Simulation summary

When the reaction Si-O + H2S → Si-SH + H-O of one molecule with one Si-O bond in P-doped silica glass (PSG, atomic P/Si = 1/8, Si$_{32}$P$_{4}$O$_{74}$ supercell) (at one 1.62 Å bond picked for a low transition state, with the attacked Si bonded to 4 O, and the leaving O to 2 Si at an angle of 132° to the bond) is calculated with transition-state theory on r2SCAN+rVV10 (remark: not checked against measurements; the glass is a bond-switching model; no tunnelling or back reaction), the log10 of the pre-exponential factor in s⁻¹ at 900 °C, including the zero-point contribution is 12.8.

We ran r²SCAN on LiF [Fm-3m] (in shear on (111) along [11-2], other stresses relaxed) (remark: past the first instability in r2SCAN) and found that its deformation energy (21% strain in shear) is 56.0 meV per atom, its deformation energy (24.5% strain in shear) is 73.9 meV per atom, its deformation energy (28% strain in shear) is 93.2 meV per atom, its deformation energy (31.5% strain in shear) is 113.2 meV per atom, its deformation energy (35% strain in shear) is 134.1 meV per atom and its deformation energy (38.5% strain in shear) is 155.4 meV per atom.